When Cu4Ge2S2Te3Se (P1) is calculated with rMS-RPBEl (remark: doubtful: it includes the strain energy of another functional's geometry), the formation enthalpy is -0.09 eV/atom.